DFT results

compound; case; theory; remark; result
gas-phase reaction Lu(OiPr)3 → Lu(OH)(OiPr)2 + propene; -; PBE0-D3(BJ); not checked against measurements; "enthalpy change of the reaction at 298 K 72.7 kJ/mol; ΔrS(298 K, 1 bar) 180 J/(mol K)"
the gas-phase reaction Al(N(CH3)2)3 → Al(N(CH3)2) + CH3N(CH3)N(CH3)CH3; -; r2SCAN+rVV10//PBE0-D3(BJ); not checked against measurements; molar reaction enthalpy at 298 K 368.8 kJ/mol
ligand redistribution Sn(CH₃)₄(g) + AlH₃(g) → SnH(CH₃)₃(g) + AlH₂(CH₃)(g); -; r2SCAN-D4//ωB97X-D3(BJ); not checked against measurements; ΔH of reaction at 298 K -23.0 kJ/mol
ligand redistribution SiHCl₃(g) + AlI₃(g) → SiCl₃I(g) + AlHI₂(g); -; PBE0-D3(BJ)//ωB97X-D3(BJ); not checked against measurements; ΔH of reaction at 298 K 70.3 kJ/mol
the gas-phase abstraction Cu(iPr-amd) + Cl → Cu(CH3CH(CH2)NC(CH3)NCH(CH3)CH3) + HCl; iPr-amd: N,N'-diisopropylacetamidinate; PW6B95-D3(BJ)//ωB97X-D3(BJ); the same calculation in ωB97M-V missed its lab check on transition metals' reaction enthalpies; ΔH of reaction at 298 K -43.9 kJ/mol
the gas-phase addition OsO4 + CH4 → OsO2(CH3O)(OH); -; ωB97M-V//ωB97X-D3(BJ); not checked against measurements; "ΔH of reaction at 298 K -74.2 kJ/mol; Gibbs free energy change for the reaction at 100 °C and 1 bar -32.4 kJ/mol; Gibbs free energy change for the reaction at 200 °C and 1 bar -21.0 kJ/mol; Gibbs free energy change for the reaction at 300 °C and 1 bar -9.7 kJ/mol; Gibbs free energy change for the reaction at 400 °C and 1 bar 1.4 kJ/mol"
the gas-phase reaction MoOCl4 + cyclo[OSiH2OSiH2] → MoO(OSiH2OSiH2Cl)Cl3; "second reactant: a molecular model of a siloxane ring of two Si; surface modeled: silica"; CCSD(T)//ωB97X-D3(BJ); "not checked against measurements; the new group bends back onto the metal, which a surface may not allow"; ΔH of reaction at 298 K -151.0 kJ/mol
gas-phase reaction CH3C(O)OH + SiH(NH2)3 → H2 + Si(NH2)3(OC(O)(CH3)); "second reactant: a molecular model of a hydride on nitride; surface modeled: silicon nitride"; r2SCAN-D4//ωB97X-D3(BJ); not checked against measurements; ΔH of reaction at 298 K -114.0 kJ/mol
the gas-phase abstraction Ni(tmeda)Cl2 + CH3 → Ni(CH3N(CH2)CH2CH2N(CH3)CH3)Cl2 + CH4; tmeda: tetramethylethylenediamine; PW6B95-D3(BJ)//ωB97X-D3(BJ); "the same calculation in ωB97M-V missed its lab check on transition metals' reaction enthalpies; spin-contaminated"; ΔH of reaction at 298 K -104.3 kJ/mol
the gas-phase addition MoO2Br2 + BH3 → MoH(O)(BH2O)Br2; -; CCSD(T)//ωB97X-D3(BJ); not checked against measurements; ΔH of reaction at 298 K -74.0 kJ/mol
the gas-phase reaction HfCp2Cl2 + HOSiH2OSiH2OH → Hf(OSiH2OSiH2OH)CpCl2 + CpH; "second reactant: a molecular model of a pair of neighbouring silanols; surface modeled: silica"; PW6B95-D3(BJ)//ωB97X-D3(BJ); not checked against measurements; ΔH of reaction at 298 K -24.7 kJ/mol
gas-phase reaction Lu(OMe)3 → LuH(OMe)2 + HCHO; -; ωB97M-V//PBE0-D3(BJ); not checked against measurements; "enthalpy change of the reaction at 298 K 248.9 kJ/mol; free energy change ΔG for the reaction at 298 K, 1 bar 205 kJ/mol; free energy change ΔG for the reaction at 500 K, 1 bar 173 kJ/mol; free energy change ΔG for the reaction at 700 K, 1 bar 140 kJ/mol"